DFT results

Q: What does PBE+D3(BJ) give for NiSbTe4 in No. 10 (remark: without LO-TO splitting)?
A: The highest zone-center phonon is 186 cm-1.

Q: What does PBEsol give for GeO8Si3 in No. 143 (+0.8% [0001] uniaxial strain)?
A: The mean transverse strain is -0.308 %.

Q: What does optB88-vdW give for Sb2Te3 in No. 166?
A: The lowest optical phonon at the zone centre (negative if imaginary) is 46.60 cm⁻¹.

Q: What does r2SCAN give for In2PTe in No. 99 (external pressure of 1 GPa)?
A: The calculated band gap is 0.00 eV.